First-principles data

GGA-PBEsol gives a neutral C interstitial (C_i) in monoclinic Co-Ni compound Co3Ni5 [P2/m, no. 10] (32-atom cell, Ni-rich) a formation enthalpy of 0.67 eV.
r²SCAN predicts that a neutral N interstitial in Sc4ZrCu [P4/mmm] (24-atom cell, from the pure elements) has a formation enthalpy of -4.18 eV.